Calculated properties

With MACE-MPA-0 (machine-learned potential), we obtain for tetragonal MgCu2B2 in I4/mmm an elastic constant C44 of 57.94 GPa, a VRH Poisson's ratio of 0.273, a longitudinal sound speed in the polycrystalline material of 5.682 km/s, a vt (polycrystal) of 3.175 km/s and a Debye temperature from elastic constants of 479.1 K.
With PBEsol+DMFT, we obtain for tetragonal SrRu2GaAs in I4mm a maximum long-time d-shell magnetic moment in the paramagnetic phase of 0.050 μB, an instantaneous d-shell moment (maximum over sites) of 1.444 μB and a ratio of the quasiparticle effective mass to the band mass of 1.123.
With optB88-vdW, we obtain for tetragonal RbNaMg2As2 in P4mm an average volume per atom of 26.8 Å³ per atom.
Calculations on TiSi4C5 in I-4m2 with GFN1-xTB (tight binding) yield an average volume per atom of 11.3 Å³ per atom.
With optB88-vdW+U, we obtain for rhombohedral MgGd3O in R-3m a total magnetic moment per atom of 0.00 μB/atom.
Calculations on Pb2HgSn3Se6 in C2/m (-2% uniaxial strain along [010]) with DFT (PBEsol) yield a lowest optical-branch frequency at the BZ center (negative for an imaginary mode) of 26.16 cm-1.
Calculations on monoclinic CaMnSe2O8 in C2/m (keeping the CaMnS2O8 lattice) with hybrid DFT (HSE06) (remark: without LO-TO splitting) yield a highest optical phonon frequency at Γ of 999 cm-1.
With DFT (r2SCAN), we obtain for orthorhombic Ga2S3 in Pbcn a calculated VBM–CBM gap of 1.05 eV. In the lab, Ga2S3 (Cc) shows a band gap of 3.2 eV.
Calculations on BaSrTeBr2 in P2/m with r2SCAN+D3(BJ) yield an average volume per atom of 39.4 Å³ per atom.
Calculations on α-HfNBr with TASK yield a calculated min. direct gap of 3.017 eV.
Calculations on orthorhombic AgCu2Bi in Pmmn with DFT (PBEsol) yield a lowest optical-branch frequency at the BZ center (negative for an imaginary mode) of 56.76 cm-1.
With DFT (PBEsol), we obtain for hexagonal Hf5Zn in P-62m an elastic constant C33 of 197.2 GPa, an elastic constant C44 of 51.92 GPa, a VRH Poisson's ratio of 0.283, a longitudinal sound speed in the polycrystalline material of 3.761 km/s, a vt (polycrystal) of 2.070 km/s and a Debye temperature from elastic constants of 251.8 K.
With DFT (r2SCAN), we obtain for tetragonal CdGa2Te4 in P-42m (remark: doubtful) a static k value of 11.7.
Calculations on Zr2Sn3S10 in P-3m1 with r2SCAN+D3(BJ) yield a calculated VBM–CBM gap of 1.30 eV.
Calculations on Ba2Ag2AsSb in P-6m2 with hybrid DFT (HSE06) yield an average volume per atom of 30.0 Å³ per atom.
Calculations on LiNbO3-type ZnSnO3 in R3c (+3% uniaxial strain along [1-100]) with DFT (PBEsol) yield a strain energy Es of 6.683 meV per atom and a uniaxial stress σ (positive in tension) of 6.290 GPa.